First-principles data

KBe2BO3F2 (#155) by r2SCAN+D3(BJ) (remark: doubtful: it includes the strain energy of another functional's geometry) -> ΔEf -3.07 eV per atom